Simulation summary

aqueous cleavage of the Hf-O bond of Hf(OH)3-OY(OH)2(H2O) (a cluster model of doped or mixed HfO2) by acid hydrolysis with H3O⁺, 3 more waters included explicitly, 1 mol dm⁻³ etchant, proceeds by hydrolysis by ωB97M-V/C-PCM//B3LYP-D4 (remark: this method missed its lab check; the metal has fewer neighbors than in many solids, so may react far more easily than its film; the metal may hold too few waters; ωB97M-V's barriers on metals are below measured ones; forms with a further bridge, which can be much lower, were left out) => Gibbs free energy barrier at 25 °C (largest rise from the reactants or any preceding minimum) 48.1 kJ/mol, log₁₀(k$_{TST}$/s⁻¹) per bond (25 °C, [etchant] = 1 M) 4.4
the product complex of the gas-phase reaction Hf(N(CH3)2)3Cp + HOSiH2OSiH2OH → Hf(OSiH2OSiH2OH)(N(CH3)2)2Cp + HN(CH3)2, singlet; path: direct proton transfer from the second OH; second reactant: a molecular model of a pair of neighbouring silanols; surface modeled: silica by ωB97M-V//ωB97X-D3(BJ) (remark: not checked against measurements) => enthalpy minus the summed enthalpies of the isolated reactants, all at 298 K -183.7 kJ/mol
initially bare rutile TiO2(110), after replacing 5.2 O per nm² by S, A = 1.15 nm² per surface cell by rev-vdW-DF2//r²SCAN+rVV10 (remark: sensitive to the slab's thickness) => shift of the vacuum level from the unmodified surface, relative to the potential deep in the slab 0.40 eV
o-HfO$_2$ (space group Pca2$_1$, no. 29), complex of a lanthanum dopant on a hafnium site and a carbon dopant on an oxygen site, charge +1, at a 4-fold site of O, C1 symmetry, local vibrational mode: the only one by HSE06 at r²SCAN's lattice (remark: its lab check passed, but had no case like this) => harm. freq. 915 1/cm
Rh in place of one Ir atom 0.3 Å below the Al/Ir-terminated IrAl(110) surface by rev-vdW-DF2 (remark: this method missed its lab check on pure metals) => E$_f$(Rh_Ir) with respect to solid Rh and Ir -0.29 eV, segregation energy ΔE$_{seg}$ referenced to a like site 4.4 Å beneath the surface (negative values favour this site) -0.03 eV
SiO$_2$(101) (α-cristobalite, 4.9 single silanols/nm²), band of the C-C stretch of CH3 bonded to C (one mode per cell) at the reacting site after the step O-SiMe3* + ZnEt2 → O-ZnEt* + SiMe3Et (earlier: SiMe3(NMe2) binds at O-H and loses NMe2 as HNMe2), A$_{cell}$ = 1.6 nm² by r²SCAN+rVV10 (remark: such values missed their lab check in r2SCAN+rVV10; the product may have lower forms) => harm. freq. 1012 1/cm, harmonic wavenumber after deuteration (H → D) 884 1/cm
amorphous indium gallium zinc oxide with an atomic ratio of In:Ga:Zn = 2:1:1, O atom (bonded to 3 In and 1 Zn; 3.90 Å from the defect) at an O vacancy (charge 0; the missing O was bonded to 2 In, 1 Ga and 1 Zn; nearest metals Ga at 2.2 Å, Zn at 2.2 Å, In at 2.3 Å, In at 2.6 Å and In at 3.0 Å) by DFT-r2SCAN (remark: such values missed their lab check; a learned potential made the glass; includes a lasting rearrangement of the glass) => ¹⁷O quadrupole coupling C_Q (eQV_zz/h) 2.06 MHz, asymmetry η$_Q$ of the quadrupole coupling tensor 0.66
4H-SiC(0001), with one OH on each top Si atom, surface O atom (bonded to Si, and to C of the adsorbate; level with the adsorbate-free surface's top heavy atom) beside reacted CF2 (turned into CHF2 (with H from the slab, on O)), coverage 1.02 per nm² by r²SCAN ΔSCF on r²SCAN+rVV10 geometries (remark: an idealized termination; other products may be lower) => O 1s core-level binding energy (CLBE, from the surface's pre-adsorption vacuum level, aligned to one measured peak) 537.55 eV
an extra P atom in amorphous Ta50N32O18, relaxed from the largest voids, mean over sites by DFT-r2SCAN (remark: a learned potential made the glass) => P Bader charge in the transition state for the lowest-barrier migration hop -1.32 e, P Bader volume in the transition state for the lowest-barrier migration hop 20.4 Å³, atomic magnetic moment of P at the saddle of the minimum-barrier hop 0 μB, d$_{NN}$(P) at the saddle point of the lowest-barrier hop 2.37 Å
surface-hydroxylated m-ZrO$_2$(-111) (4.5 OH_br/nm²), surface Zr atom (bonded to 6 O, and to O of the adsorbate; 1.6 Å below the adsorbate-free surface's top heavy atom) beside intact adsorbed W(CO)6, surface coverage 0.75 nm⁻² by r²SCAN ΔSCF on r²SCAN+rVV10 geometries (remark: its lab check passed, but had no case like this; its calibration, in a metal, may not carry over; less sure for a transition metal in a compound) => Zr 3d5/2 core-level binding energy (CLBE, from the surface's pre-adsorption vacuum level, aligned to one measured peak) 185.90 eV
amorphous InGaZnO4 of low density (4.75 g/cm³), O atom (bonded to 1 In, 1 Ga and 1 Zn; 3.28 Å from the defect) at an O vacancy holding two H (charge 0; as two H on metals; the missing O was bonded to 2 In, 1 Ga and 1 Zn; nearest metals In at 2.0 Å, Ga at 2.3 Å, Zn at 2.6 Å, In at 2.6 Å and Zn at 3.5 Å) by LAK on r²SCAN geometries (remark: such values missed their lab check; a learned potential made the glass; includes a lasting rearrangement of the glass) => ¹⁷O quadrupole coupling C_Q (eQV_zz/h) 5.28 MHz
reaction Si$_2$Cl$_6$* → 2 SiCl$_3$* on Si-terminated C54-TiSi$_2$(111) precovered with 3.7 N(CH$_3$)$_2$ per nm², lateral cell area: 1.36 nm² by harmonic transition-state theory on optB88-vdW//rev-vdW-DF2 (remark: the same calculation in rev-vdW-DF2 missed its lab check on clean surfaces' barriers; only an estimate, as no saddle converged; may be too fast, as any rise to the separated fragments isn't counted) => decadic logarithm of the forward rate coefficient in s⁻¹ at 200 °C -4.1, decadic logarithm of the forward rate coefficient in s⁻¹ at 300 °C -0.8, decadic logarithm of the forward rate coefficient in s⁻¹ at 400 °C 1.5, log10 of the reactive sticking coefficient at 300 °C, neglecting site blocking by the layer -12.1